Computed values

amorphous form of InGaZnO4, O atom (bonded to 3 In and 1 Zn at 1.92 to 2.32 Å), defect-free, melt-quenched sample 2
functional: HSE06 on r2SCAN geometries
remark: such values missed their lab check; a learned potential made the glass
C_Q (e²qQ/h) of ¹⁷O: 5.08 MHz

amorphous indium gallium zinc oxide with an atomic ratio of In:Ga:Zn = 4:1:1, O atom (bonded to 2 In, 1 Ga and 1 Zn; 3.56 Å from the defect) at interstitial H (charge +1; as a hydroxyl; nearest metals Zn at 2.3 Å, In at 2.6 Å, Ga at 2.7 Å, In at 2.7 Å and In at 2.9 Å)
functional: LAK on r2SCAN geometries
remark: such values missed their lab check; a learned potential made the glass; includes a lasting rearrangement of the glass
C_Q (e²qQ/h) of ¹⁷O: 3.25 MHz

amorphous indium gallium zinc oxide with an atomic ratio of In:Ga:Zn = 2:3:1, O atom (bonded to 2 In and 1 Ga; to 3 In and 1 Zn without the defect; 2.13 Å from the defect) at an O vacancy (charge +2; the missing O was bonded to 2 In, 1 Ga and 1 Zn; nearest metals Ga at 1.7 Å, Zn at 2.1 Å, In at 2.4 Å, In at 2.5 Å and In at 3.5 Å)
functional: r²SCAN
remark: such values missed their lab check; a learned potential made the glass; includes a lasting rearrangement of the glass
C_Q (e²qQ/h) of ¹⁷O: 2.80 MHz
quadrupolar asymmetry parameter ηQ: 0.57

amorphous indium gallium zinc oxide with an atomic ratio of In:Ga:Zn = 1:3:6, O atom (bonded to 2 Ga and 1 Zn; 3.78 Å from the defect) at an O vacancy holding two H (charge +2; as one H on metal and a hydroxyl; the missing O was bonded to 1 Ga and 3 Zn; nearest metals Ga at 1.7 Å, Zn at 2.0 Å, Zn at 2.1 Å, Zn at 2.4 Å and Ga at 3.3 Å)
functional: HSE06 on r2SCAN geometries
remark: such values missed their lab check; a learned potential made the glass; includes a lasting rearrangement of the glass; the sign means little, as η is near 1
C_Q (e²qQ/h) of ¹⁷O: -4.90 MHz